Formula; Symmetry; Method; Shear modulus (Hill average) [GPa]; Young's modulus (Hill average) [GPa]; Poisson's ratio (Hill average); Longitudinal speed of sound in a polycrystal [km/s]; Transverse speed of sound in a polycrystal [km/s]; Elastic Debye temperature [K]
Cd3 Mg1 S2 Te2; Cm; PET-MAD-S 1.6+D3(BJ) (machine-learned potential); 14.21; 38.83; 0.366; 3.694; 1.698; 186.1